DFT results

LAK gives the (10-10) surface of wurtzite MgS (P63mc) (13.9 Å film) a surface energy σ of 0.7 J m-2.

PET-OMAD-S (machine-learned potential) predicts that ordered Hf₀.₅Zr₀.₅C (P4/mmm) has a mean atomic volume of 12 Å3/atom.